DFT results

crystal  system  theory  remark  total-energy difference relative to the preferred form with 1 site symmetry [eV]  mean nearest-neighbour distance of magnesium [angstrom]  shortest bond length around Mg [angstrom]  longest first-neighbour distance around the magnesium atom [angstrom]  Mg offset from the regular lattice position [angstrom]
4H-SiC (P63mc) with Mg on 6.25% of the C sites (3.0×10²¹ cm⁻³)  periodic array of neutral dopants, site beside 4 Si (quasi-cubic), at the undoped r2SCAN lattice, lowest competing form, moved to the site beside 4 Si (hexagonal), site symmetry 1  r2SCAN meta-GGA  not checked against measurements  0.12  2.344  2.231  2.430  0.83